When the initial uptake of HfCl4 after the inhibitor pyridine (100 Pa; a layer with a one-molecule gap in each cell wherever it stays) on bare Cu(111) versus amorphous SiO2 with 4.1 OH per nm² (precursor at 10 Pa) is calculated with transition-state theory on rev-vdW-DF2//r2SCAN+rVV10 (no better than guessing on published processes) (remark: this method missed its lab check on sticking probabilities; first steps on ideal surfaces, not a film's selectivity; one patch of a glass that a learned potential made; the limits are for a further step that takes 1 s or no time; the slab has a lower form; this approach missed its lab check on selectivity; uptake on Cu(111) is rough), the minimum log10 ratio of the uptake rate on Cu(111) to that on SiO2 at 150 °C is -8.7, the minimum log10 ratio of the uptake rate on Cu(111) to that on SiO2 at 250 °C is -9.8, the minimum log10 ratio of the uptake rate on Cu(111) to that on SiO2 at 350 °C is -10.1, the upper estimate of log10 of the uptake rate on Cu(111) relative to SiO2 at 150 °C is 0.1, the upper estimate of log10 of the uptake rate on Cu(111) relative to SiO2 at 250 °C is 0.4 and the upper estimate of log10 of the uptake rate on Cu(111) relative to SiO2 at 350 °C is 0.9.